crystal, symmetry, functional, density [g/cm³], energy above competing phases [meV/atom], cohesive energy [eV/atom], states at Fermi level [per eV per atom]
Mn2AlSn3Si3, Cmmm, r2SCAN, 5.88, 107, 3.84, 0.38
Ni3Ga2Ge, Pnma, r2SCAN, 8.16, 21, 4.26, 0.42
Ni2SeS, P-4, r2SCAN+rVV10, 6.12, 107, 4.23, 0.08
ZrTa5C2, C2, r2SCAN, 13.49, 153, 7.97, 0.45